Simulation summary

amorphous InGaZnO4 (cooled at 270 K/ps), O atom (bonded to 4 In; 3.25 Å from the defect) at an O vacancy holding two H (charge +2; as one H on metal and a hydroxyl; the missing O was bonded to 2 In and 2 Zn; nearest metals Zn at 1.7 Å, Zn at 1.9 Å, In at 2.9 Å, In at 3.4 Å and Ga at 3.5 Å) | r2SCAN (remark: such values missed their lab check; a learned potential made the glass; includes a lasting rearrangement of the glass) | C_Q(¹⁷O): -3.78 MHz | electric-field-gradient (EFG) asymmetry η: 0.64